Calculated properties

Compound  Functional  Remark  Intermediate-to-maximum principal plasma frequency ratio
B20 CoSi  r²SCAN  only rough, in a semimetal  1